CdRh5 [P4/mmm, tetragonal], +2.4% uniaxial strain along [110] | HSE06 | average volume per atom 14.5 Å³ per atom